Relaxed structures from a DFT study of N on O's site next to Zn on In's site in In2O3 (Ia-3)

They can include metastable forms, forms that only their symmetry keeps from distorting, and reference structures, such as a clean host or a free molecule. Many lattices were held, and may come from another functional. Learned potentials proposed many of the starting structures, and made any amorphous part.

A supercell with the defect (31 In, 1 N, 47 O and 1 Zn atoms, charge +4), relaxed in r2SCAN:
80
Lattice="0 10.157 0 0 0 -10.157 -10.157 0 0" pbc="T T T"
In -5.155 0.039 -10.154
In -0.001 0.142 -9.992
In -10.139 4.952 -10.043
In -2.701 7.381 -9.966
In -7.488 7.844 -10.022
O -6.546 1.333 -9.205
O -3.648 3.745 -9.21
O -8.741 6.373 -9.18
O -1.424 8.857 -9.089
O -1.043 1.508 -8.806
O -9.147 3.577 -8.819
O -6.407 4.099 -8.757
O -1.373 6.065 -8.806
O -4.181 6.471 -8.789
O -6.017 8.738 -8.785
O -8.803 9.155 -8.779
O -3.768 0.972 -8.746
In -5.093 2.541 -7.976
In -0.003 7.605 -7.942
In -2.267 0.053 -7.577
In -7.929 5.044 -7.621
In -2.894 5.031 -7.643
In -7.24 10.152 -7.628
In -0.003 2.567 -7.278
In -5.119 7.583 -7.255
O -8.778 1.008 -6.611
O -1.337 4.11 -6.525
O -6.43 6.027 -6.505
O -3.752 9.143 -6.513
O -6.018 1.403 -6.432
O -4.106 3.615 -6.43
O -9.208 6.517 -6.411
O -0.969 8.717 -6.229
O -8.71 3.721 -6.079
O -3.687 6.34 -6.092
O -1.408 1.324 -6.035
O -6.496 8.823 -6.008
In -10.024 0.086 -5.229
In -2.627 7.838 -5.187
In -5.032 0.009 -5.097
In -7.556 2.216 -5.133
In -2.554 2.879 -5.101
In -10.123 4.997 -5.119
In -5.102 5.031 -5.106
In -7.552 7.25 -5.098
O -3.618 1.324 -4.096
O -6.518 3.744 -4.115
O -1.459 6.452 -4.09
O -8.802 8.871 -4.117
O -9.174 1.435 -3.791
O -0.983 3.666 -3.756
Zn -10.061 7.491 -3.764
O -6.37 0.953 -3.676
O -3.763 4.1 -3.672
O -8.767 6.006 -3.748
O -5.987 6.529 -3.742
O -3.853 8.737 -3.689
In -5.097 2.562 -2.903
In -7.925 0.051 -2.608
In -2.245 5.037 -2.601
In -7.271 5.085 -2.545
In -2.994 0.087 -2.443
In -10.15 2.547 -2.236
In -5.04 7.604 -2.2
N -0.149 7.788 -1.809
O -1.322 0.887 -1.479
O -6.054 3.66 -1.365
O -8.834 4.107 -1.423
O -3.56 6.121 -1.38
O -6.579 9.12 -1.412
O -4.156 1.474 -1.317
O -0.698 6.864 -1.178
O -9.442 8.474 -1.211
O -8.765 1.257 -1.01
O -1.415 3.799 -1.005
O -6.429 6.398 -0.978
O -3.744 8.854 -0.925
In -2.576 2.228 -0.012
In -7.595 2.871 -0.035
In -5.051 5.04 -0.026

A supercell with the defect (31 In, 1 N, 47 O and 1 Zn atoms, charge +4), relaxed in HSE06:
80
Lattice="0 10.157 0 0 0 -10.157 -10.157 0 0" pbc="T T T"
In -5.158 0.045 -10.141
In -0.017 0.143 -9.989
In -10.143 4.941 -10.038
In -2.711 7.385 -9.955
In -7.477 7.848 -10.015
O -6.548 1.336 -9.199
O -3.65 3.752 -9.202
O -8.743 6.377 -9.192
O -1.44 8.86 -9.067
O -1.047 1.511 -8.811
O -9.143 3.58 -8.82
O -6.41 4.093 -8.76
O -1.372 6.067 -8.808
O -4.182 6.472 -8.784
O -6.022 8.742 -8.776
O -8.809 9.154 -8.788
O -3.77 0.986 -8.74
In -5.096 2.548 -7.97
In -0.004 7.606 -7.945
In -2.273 0.059 -7.571
In -2.892 5.033 -7.639
In -7.925 5.051 -7.627
In -7.243 10.154 -7.628
In 0.001 2.564 -7.284
In -5.113 7.589 -7.251
O -8.775 1.012 -6.612
O -1.334 4.097 -6.531
O -6.423 6.032 -6.51
O -3.752 9.147 -6.503
O -6.025 1.405 -6.431
O -4.096 3.616 -6.427
O -9.202 6.518 -6.424
O -0.97 8.713 -6.206
O -8.703 3.72 -6.095
O -3.689 6.346 -6.095
O -1.4 1.321 -6.043
O -6.489 8.826 -6.01
In -10.01 0.085 -5.238
In -2.629 7.836 -5.181
In -5.031 0.019 -5.098
In -7.553 2.225 -5.133
In -2.55 2.872 -5.102
In -10.119 4.983 -5.133
In -5.098 5.033 -5.106
In -7.539 7.248 -5.107
O -3.619 1.326 -4.088
O -6.509 3.746 -4.113
O -1.46 6.442 -4.095
O -8.801 8.877 -4.114
O -9.164 1.438 -3.797
O -0.986 3.664 -3.761
O -8.736 5.977 -3.791
Zn -10.034 7.459 -3.785
O -6.365 0.963 -3.678
O -3.761 4.092 -3.676
O -5.98 6.533 -3.741
O -3.836 8.743 -3.678
In -5.097 2.568 -2.901
In -7.918 0.06 -2.614
In -2.25 5.034 -2.608
In -7.269 5.082 -2.546
In -3.016 0.098 -2.428
In -10.154 2.544 -2.241
In -5.038 7.602 -2.196
N -0.093 7.71 -1.817
O -1.334 0.888 -1.484
O -6.061 3.665 -1.364
O -8.837 4.1 -1.422
O -3.555 6.123 -1.374
O -6.591 9.124 -1.403
O -4.161 1.484 -1.306
O -0.739 6.875 -1.185
O -9.508 8.479 -1.201
O -8.781 1.252 -1.015
O -1.415 3.8 -1.012
O -6.424 6.401 -0.981
O -3.763 8.856 -0.917
In -2.58 2.238 -0.006
In -7.599 2.868 -0.036
In -5.054 5.041 -0.021

A supercell with the defect (31 In, 1 N, 47 O and 1 Zn atoms, charge +4), relaxed in PBEsol:
80
Lattice="0 10.157 0 0 0 -10.157 -10.157 0 0" pbc="T T T"
In -5.154 0.042 -10.154
In -0.005 0.141 -9.989
In -10.146 4.948 -10.041
In -2.701 7.38 -9.962
In -7.486 7.852 -10.019
O -6.545 1.336 -9.201
O -3.653 3.744 -9.209
O -8.749 6.379 -9.186
O -1.425 8.858 -9.085
O -1.045 1.508 -8.803
O -9.145 3.58 -8.817
O -6.41 4.097 -8.763
O -1.375 6.064 -8.803
O -4.183 6.468 -8.788
O -6.014 8.743 -8.783
O -8.8 9.157 -8.778
O -3.765 0.976 -8.75
In -5.093 2.543 -7.978
In -0.003 7.606 -7.946
In -2.264 0.054 -7.574
In -7.93 5.047 -7.625
In -2.896 5.032 -7.641
In -7.237 10.152 -7.625
In -0.001 2.566 -7.275
In -5.116 7.585 -7.252
O -8.775 1.011 -6.606
O -1.34 4.103 -6.525
O -6.428 6.028 -6.507
O -3.752 9.145 -6.509
O -6.017 1.401 -6.432
O -4.103 3.617 -6.431
O -9.202 6.513 -6.422
O -0.973 8.719 -6.241
O -8.708 3.721 -6.083
O -3.691 6.343 -6.094
O -1.403 1.324 -6.033
O -6.49 8.823 -6.01
In -10.021 0.077 -5.23
In -2.623 7.84 -5.188
In -5.03 0.01 -5.094
In -7.557 2.214 -5.132
In -2.552 2.879 -5.101
In -10.125 4.999 -5.127
In -5.103 5.031 -5.107
In -7.553 7.25 -5.105
O -3.619 1.327 -4.091
O -6.517 3.743 -4.113
O -1.455 6.448 -4.099
O -8.801 8.867 -4.121
O -9.174 1.431 -3.788
O -0.984 3.671 -3.755
O -8.76 5.998 -3.762
O -6.372 0.956 -3.68
O -3.762 4.096 -3.678
O -5.99 6.527 -3.742
Zn -10.054 7.481 -3.745
O -3.852 8.74 -3.69
In -5.098 2.563 -2.905
In -7.928 0.05 -2.609
In -2.246 5.04 -2.604
In -7.271 5.086 -2.545
In -2.995 0.09 -2.441
In -10.153 2.547 -2.234
In -5.04 7.605 -2.201
N -0.107 7.747 -1.812
O -1.325 0.893 -1.473
O -6.058 3.664 -1.367
O -8.837 4.107 -1.42
O -3.561 6.122 -1.377
O -6.579 9.123 -1.408
O -4.161 1.476 -1.317
O -0.719 6.872 -1.161
O -9.456 8.49 -1.2
O -8.771 1.258 -1.009
O -1.417 3.798 -1.009
O -6.429 6.403 -0.982
O -3.745 8.854 -0.927
In -2.577 2.228 -0.013
In -7.598 2.871 -0.036
In -5.053 5.042 -0.028

A supercell with the defect (31 In, 1 N, 47 O and 1 Zn atoms, charge +4), relaxed in RPBE:
80
Lattice="0 10.157 0 0 0 -10.157 -10.157 0 0" pbc="T T T"
In -10.144 0.145 -9.989
In -10.14 4.955 -10.044
In -2.704 7.379 -9.961
In -7.49 7.839 -10.024
O -6.552 1.326 -9.208
O -3.636 3.741 -9.216
O -8.738 6.367 -9.172
O -1.421 8.862 -9.095
O -3.769 0.965 -8.751
O -1.041 1.519 -8.811
O -9.147 3.565 -8.822
O -6.402 4.103 -8.752
O -1.371 6.068 -8.801
O -4.194 6.467 -8.791
O -6.006 8.732 -8.792
O -8.8 9.151 -8.776
In -5.092 2.537 -7.984
In -0.002 7.608 -7.936
In -2.262 0.054 -7.582
In -7.934 5.042 -7.619
In -2.897 5.028 -7.645
In -7.234 10.145 -7.625
In -0.005 2.571 -7.27
In -5.128 7.577 -7.249
O -8.786 1.001 -6.617
O -1.331 4.122 -6.528
O -6.436 6.022 -6.504
O -3.757 9.143 -6.531
O -6.008 1.404 -6.428
O -4.11 3.603 -6.427
O -9.214 6.529 -6.394
O -0.961 8.708 -6.218
O -8.701 3.725 -6.068
O -3.687 6.331 -6.09
O -1.42 1.323 -6.031
O -6.507 8.827 -5.997
In -10.038 0.096 -5.211
In -2.632 7.841 -5.193
In -5.023 0.003 -5.092
In -7.553 2.205 -5.134
In -2.554 2.888 -5.1
In -10.119 5.002 -5.102
In -5.11 5.025 -5.105
In -7.564 7.252 -5.083
O -3.592 1.312 -4.101
O -6.534 3.745 -4.11
O -1.482 6.446 -4.089
O -8.797 8.884 -4.109
O -9.171 1.45 -3.789
O -0.983 3.66 -3.754
Zn -10.104 7.533 -3.789
O -6.36 0.942 -3.668
O -3.769 4.102 -3.662
O -8.794 6.029 -3.71
O -5.984 6.537 -3.748
O -3.857 8.728 -3.695
In -5.091 2.553 -2.908
In -7.926 0.05 -2.6
In -2.242 5.043 -2.592
In -2.956 0.069 -2.459
In -7.278 5.091 -2.545
In -10.148 2.548 -2.23
In -5.04 7.606 -2.201
N -0.211 7.837 -1.806
O -1.283 0.864 -1.503
O -6.051 3.646 -1.366
O -8.842 4.114 -1.429
O -3.572 6.118 -1.381
O -6.567 9.115 -1.419
O -4.141 1.469 -1.328
O -0.706 6.843 -1.208
O -9.425 8.455 -1.229
O -8.746 1.258 -1.001
O -1.424 3.797 -1.001
O -6.439 6.39 -0.981
O -3.72 8.857 -0.932
In -5.152 0.038 -0.012
In -2.572 2.217 -0.023
In -7.592 2.874 -0.036
In -5.047 5.033 -0.037
